DFT results

LDA gives a nanosheet of ordered WS₁.₅Se₀.₅ (Pc, #7) (2 ML) (remark: doubtful) an IP of 4.80 eV.

HSE gives the (112̄0) Bi₂Sr₃ surface (P3̄m1, #164) (14.1 Å thick film) an IP of 3.47 eV.

mBEEF predicts that the (001) AlGa₂InSe₆ surface (C2/c, #15) (13.0 Å thick film) has an IP of 6.39 eV.

HISS predicts that a nanosheet of Br₆CaPb₂ has an IP of 8.00 eV.

r²SCAN predicts that the (110) surface of ZrSnS4 (Imma) (10.3 Å film) has an IP of 6.44 eV.

HISS gives a thin (100)-oriented layer of AuCuRb₂Te₂ (thickness ≈ 8 Å, indices referred to the ordered cell) an IP of 4.39 eV.

r2SCAN+D3(BJ)-ATM gives the (110) surface of NaO (Cmce) (4.3 Å film) an IP of 3.33 eV.

r2SCAN+rVV10 gives the (112̄0) F₆FeLiRa surface (P312, #149) (10.6 Å thick film) an IP of 7.54 eV.

vdW-DF-cx predicts that the (001) F₈MgY₂ surface (C2/m, #12) (12.9 Å thick film) has an IP of 7.77 eV.

r²SCAN gives a thin (112̄0)-oriented layer of FGeSr (about 8 Å thick, orientation given in the ordered crystal's axes, with silicon in place of the outermost germanium) an IP of 3.25 eV.

GGA-PBEsol gives the (010) CdHg₂Se₅Zn₂ surface (Imm2, #44) (8.3 Å thick film) an IP of 5.39 eV.

GGA-PBEsol gives the (001) O₃Sr₂Zn surface (C2/c, #15) (17.7 Å thick film) an IP of 4.55 eV.

rev-vdW-DF2 predicts that a nanosheet of Mo₃S₂Se₃Te (Cm, #8) (2 ML) (remark: doubtful) has an IP of 4.30 eV.

WC gives the (010) surface of PbSnS2 (C2/m) (8.2 Å film) (remark: doubtful: the cells may differ in a second way, such as a distortion that only some of them made, so their differences needn't come from the stated change) an IP of 4.37 eV.

r2SCAN+rVV10 gives the (100) surface of AgMnO2 (C2/m) (10.7 Å film) (remark: not the ground state) an IP of 5.00 eV.

HSE gives the (001) surface of Sr2SbBr (I41/amd) (10.0 Å film) an IP of 4.16 eV.

r²SCAN predicts that the (100) C₂CaCoFe surface (I4̄m2, #119) (6.8 Å thick film) has an IP of 4.34 eV.

HSE predicts that the (100) Ca₂MgSe₃ surface (Immm, #71) (8.1 Å thick film) has an IP of 5.17 eV.

MGGAC predicts that the (001) BeP₂ surface (P4₁2₁2, #92) (12.7 Å thick film) has an IP of 5.92 eV.

HISS predicts that the (100) Al₂GaN₃ surface (I4̄m2, #119) (4.7 Å thick film) has an IP of 6.43 eV.

rev-vdW-DF2 predicts that a (10-10) film of Cs2CaCdI6 (about 7 Å thick) has an IP of 5.53 eV.

GGA-PBEsol predicts that the (112̄0) BaBrPSr surface (R3m, #160) (9.0 Å thick film) has an IP of 3.24 eV.

GGA-PBEsol predicts that the (100) ordered Sn₀.₈Ge₀.₂Te surface (I4, #79) (4.9 Å thick film) has an IP of 4.28 eV.

HSE gives the (001) LiO₂ surface (Pbca, #61) (11.0 Å thick film) an IP of 5.99 eV.